Computed values

We ran r2SCAN+rVV10 on a free-standing slab model of the (110) surface of polar orthorhombic Pmn2_1 HfO2 containing 2 cation layers (indexed on a 3.4 × 5.1 × 3.8 Å cell, bare) (remark: not checked against measurements) and found that its cation interlayer distance d_1,2, counted from the surface and averaged over the two sides of the slab is 2.774 Å.
We ran r2SCAN+rVV10 on a nonpolar o-phase (Pbcn) ZrO2 (110) film with 4 layers of metal ions and vacuum on both sides (indexed on a 5.0 × 5.6 × 5.2 Å cell, with 2 H2O taken up on each face per 39 Å² cell) (remark: not checked against measurements; the Pbcn crystal isn't quite a minimum; it may have no barrier to the lower form; only metastable) and found that its cation interlayer distance d_1,2, counted from the surface and averaged over the two sides of the slab is 3.607 Å and its cation interlayer distance d_2,3, counted from the surface and averaged over the two sides of the slab is 3.640 Å.
We ran r2SCAN+rVV10 on a nonpolar o-phase (Pbcn) Hf0.5Zr0.5O2 (110) film with 3 layers of metal ions and vacuum on both sides (indexed on a 5.0 × 5.7 × 5.2 Å cell, Hf and Zr in alternate planes, bare) (remark: not checked against measurements) and found that its cation interlayer distance d_1,2, counted from the surface and averaged over the two sides of the slab is 3.708 Å.